Calculated properties

[PBEsol+DMFT] Sr2MnReSi2 (P-4m2): largest lasting moment of a d shell in the paramagnet = 2.812 μB, largest instantaneous moment of a d shell = 3.124 μB
[PBEsol+DMFT] TaNbMo2P4 (#156): largest lasting moment of a d shell in the paramagnet = 0.115 μB, largest instantaneous moment of a d shell = 1.740 μB
[PBEsol+DMFT] HfZr3V3N7 (#160): largest lasting moment of a d shell in the paramagnet = 1.825 μB, largest instantaneous moment of a d shell = 2.369 μB
[PBEsol+DMFT] V5O12 (P1): largest lasting moment of a d shell in the paramagnet = 0.910 μB, largest instantaneous moment of a d shell = 1.611 μB
[PBEsol+DMFT] Mg6MnGa2, (10-10) film, about 14 Å thick (on the ordered crystal's own axes), with In for the outermost Ga: largest lasting moment of a d shell in the paramagnet = 3.097 μB, largest instantaneous moment of a d shell = 3.259 μB
[PBEsol+DMFT] W2MoSiC4 (#156), neutral silicon antisite on the molybdenum site (SiMo), 32 atoms per supercell: largest lasting moment of a d shell in the paramagnet = 0.214 μB, largest instantaneous moment of a d shell = 1.747 μB
[PBEsol+DMFT] ZrNi2Sn (P63/mmc): largest lasting moment of a d shell in the paramagnet = 0.077 μB, largest instantaneous moment of a d shell = 1.000 μB, mass enhancement of the quasiparticles = 1.228
[PBEsol+DMFT] TiTaW2 (#44): largest lasting moment of a d shell in the paramagnet = 0.123 μB, largest instantaneous moment of a d shell = 1.589 μB, mass enhancement of the quasiparticles = 1.047